First-principles data

| compound | space group | method | remark | result |
|---|---|---|---|---|
| CuMg₁₄MnO₁₆ | Pmmm, orthorhombic | r2SCAN+U | - | single-crystal elastic constant C11 289 GPa; single-crystal elastic constant C12 118 GPa; single-crystal elastic constant C13 106 GPa; single-crystal elastic constant C22 273 GPa; single-crystal elastic constant C23 121 GPa; single-crystal elastic constant C33 269 GPa |
| LaCu6Zn6 | Immm | r²SCAN | - | single-crystal elastic constant C44 21.1 GPa; single-crystal elastic constant C55 14.5 GPa; single-crystal elastic constant C66 8.7 GPa |
| SrIr2Al9 | I41/amd | r²SCAN | - | single-crystal elastic constant C11 211 GPa; single-crystal elastic constant C12 69.4 GPa; single-crystal elastic constant C13 71.6 GPa; single-crystal elastic constant C33 178 GPa; single-crystal elastic constant C44 46.4 GPa; single-crystal elastic constant C66 64.7 GPa |
| K₂O₄Se | Pnma, orthorhombic | r²SCAN | elastically unstable | single-crystal elastic constant C44 -2.4 GPa; single-crystal elastic constant C55 17.4 GPa; single-crystal elastic constant C66 15.2 GPa |
| RhTaV₂ | Ama2, orthorhombic | r²SCAN | - | single-crystal elastic constant C11 446 GPa; single-crystal elastic constant C12 129 GPa; single-crystal elastic constant C13 130 GPa; single-crystal elastic constant C22 366 GPa; single-crystal elastic constant C23 195 GPa; single-crystal elastic constant C33 368 GPa |
| Pd₆SrZr | P4/mmm, tetragonal | r²SCAN | - | single-crystal elastic constant C11 183 GPa; single-crystal elastic constant C12 95.7 GPa; single-crystal elastic constant C13 93.3 GPa; single-crystal elastic constant C33 172 GPa; single-crystal elastic constant C44 54.7 GPa; single-crystal elastic constant C66 69.8 GPa |
| As₂H₂Hg₃O₈ | C2/c, monoclinic | r2SCAN+rVV10 | - | single-crystal elastic constant C46 -0.4 GPa |
| Ca₂Hf₃S₈ | C2/m, monoclinic | r²SCAN | - | single-crystal elastic constant C11 96.2 GPa; single-crystal elastic constant C12 28.9 GPa; single-crystal elastic constant C13 43.2 GPa; single-crystal elastic constant C22 104 GPa; single-crystal elastic constant C23 47.1 GPa; single-crystal elastic constant C33 104 GPa |
| Fe₈RhS₈ | Fmmm, orthorhombic | r²SCAN | - | single-crystal elastic constant C11 127 GPa; single-crystal elastic constant C12 69.3 GPa; single-crystal elastic constant C13 50.4 GPa; single-crystal elastic constant C22 106 GPa; single-crystal elastic constant C23 52.4 GPa; single-crystal elastic constant C33 144 GPa |
| Ba₂C₃Cs₂O₉ | I2₁3, cubic | r²SCAN | - | single-crystal elastic constant C11 72.2 GPa; single-crystal elastic constant C12 25.2 GPa; single-crystal elastic constant C44 11.4 GPa |
| Ni2GaSi3 | C2221 | r²SCAN | - | single-crystal elastic constant C44 105 GPa; single-crystal elastic constant C55 91.1 GPa; single-crystal elastic constant C66 101 GPa |
| Cs₄S₁₄Ti₃ | C2/c, monoclinic | r2SCAN+rVV10 | - | single-crystal elastic constant C44 8.9 GPa; single-crystal elastic constant C55 17.4 GPa; single-crystal elastic constant C66 8.7 GPa; single-crystal elastic constant C15 12.2 GPa; single-crystal elastic constant C25 -0.5 GPa; single-crystal elastic constant C35 8.7 GPa |
| C₂ErFe | Amm2, orthorhombic | r²SCAN | - | single-crystal elastic constant C44 127 GPa; single-crystal elastic constant C55 78.3 GPa; single-crystal elastic constant C66 88.8 GPa |
| CaAl2I8 | C2/m | r2SCAN+rVV10 | - | single-crystal elastic constant C11 14.5 GPa; single-crystal elastic constant C12 6.8 GPa; single-crystal elastic constant C13 6.1 GPa; single-crystal elastic constant C22 9.3 GPa; single-crystal elastic constant C23 4.8 GPa; single-crystal elastic constant C33 26.0 GPa |
| BiGe₂La₂ | Cmmm, orthorhombic | r2SCAN+rVV10 | - | single-crystal elastic constant C44 9.6 GPa; single-crystal elastic constant C55 50.7 GPa; single-crystal elastic constant C66 5.4 GPa |
| C8H16N2O3 | P-1 | r2SCAN+rVV10 | - | single-crystal elastic constant C11 22.3 GPa; single-crystal elastic constant C12 11.4 GPa; single-crystal elastic constant C13 13.1 GPa; single-crystal elastic constant C22 38.0 GPa; single-crystal elastic constant C23 11.7 GPa; single-crystal elastic constant C33 27.5 GPa |